Computed values

Ba3CaTe4 in Cmmm, -2% biaxial strain in the (001) plane
functional: PET-MAD-S 1.6+D3(BJ) (machine-learned potential)
volume: 39.1 Å³ per atom

Nb3MoSi2Ge2 in Pmm2
functional: HSE06
volume: 16.0 Å³ per atom

TaPbF₆ in #148
functional: PBEsol
volume: 19.3 Å³ per atom

HfMoGe4 in C2/m
functional: r2SCAN
a-axis lattice constant: 9.138 Å
unit-cell parameter b: 3.356 Å
c lattice constant: 6.906 Å
ρ_calc: 9.532 g/cm³
mean NN distance: 2.733 Å
angle β between the conventional lattice vectors a and c: 111.6 °

AuCs₂I in #123
functional: PBEsol
bulk modulus B_0: 13 GPa

Zr₂CN₄ in #164
functional: LDA
formation energy from the elements: -1.40 eV/atom

Co2TaSi2 in I4/mmm
functional: PBEsol
volume: 12.4 Å³ per atom

Al₄BP₅ in #160
functional: SevenNet-0 (machine-learned potential)
Hill shear modulus: 35.64 GPa
Young's modulus (Voigt–Reuss–Hill average): 94.27 GPa
elastic stiffness c11: 130.4 GPa
elastic stiffness c12: 61.97 GPa
elastic stiffness c13: 59.56 GPa
elastic stiffness c33: 181.3 GPa

Cs2TlCl3 in Immm, +0.75% biaxial strain in the (001) plane
functional: r2SCAN
calculated band gap E_g: 4.40 eV

Ni₂ZnCa₂ in #71, +0.8% biaxial strain in the (100) plane
functional: HSEsol
calculated band gap E_g: 0.00 eV

ZnMgO₂ in #59
functional: PBEsol
frequency of the lowest Γ-point optical mode (negative values denote imaginary frequencies): 132.2 cm^-1
κ_l,avg (300 K): 11.86 W/mK
average κ_L at 300 K (isotopically pure): 12.04 W/mK

PbThNa₂SeS₃ in #6
functional: PBEsol
average electron effective mass: 0.86 m_e

BiSO in #139
functional: SG4
calculated direct gap E_g,dir: 0.886 eV

TaSi in #63
functional: r2SCAN
remark: without LO-TO splitting
highest Γ-point phonon frequency: 468 cm^-1

AlNaSTe in #24
functional: DD-RSH-CAM
calculated band gap E_g: 4.07 eV

Zn₂Ni₃Y in #191, on the lattice of YNi3Cu2
functional: LDA
calculated band gap E_g: 0.00 eV

YCo2P2 in I4/mmm, -2.4% biaxial strain in the (100) plane, other dimensions held
functional: PBEsol
remark: without LO-TO splitting
highest Γ-point phonon frequency: 452 cm^-1

Zr₃WSe₄Te₄ in #156
functional: r2SCAN
density of states N(E) averaged over approximately E_F ± 0.4 eV: 0.413 states/eV per atom

SnNb₂ in #65
functional: optB88-vdW
frequency of the lowest Γ-point optical mode (negative values denote imaginary frequencies): 63.84 cm^-1

Mg₇BaO₈ in #187
functional: B1WC
remark: doubtful: it includes the strain energy of another functional's geometry
formation energy referenced to the P63/mmc phases of BaO and MgO: 240.6 meV atom⁻¹

Sn₂Mg₄BaSi in #123
functional: PET-MAD-S 1.6 (machine-learned potential)
Hill shear modulus: 33.90 GPa
Young's modulus (Voigt–Reuss–Hill average): 81.09 GPa
elastic stiffness c11: 94.02 GPa
elastic stiffness c12: 17.53 GPa
elastic stiffness c13: 23.98 GPa
elastic stiffness c33: 81.54 GPa

Ga₅N₂P₂As in #160, on the lattice of Al5N2P2As
functional: PBEsol
density of states N(E) averaged over approximately E_F ± 0.2 eV: 0.057 states/eV per atom

Y₂O₂Te in #139, -0.8% biaxial strain in the (110) plane
functional: PBEsol
remark: without LO-TO splitting
highest Γ-point phonon frequency: 530 cm^-1

Au₂YCaGe₂ in #164
functional: PET-OMat-S (machine-learned potential)
remark: without LO-TO splitting
highest Γ-point phonon frequency: 195 cm^-1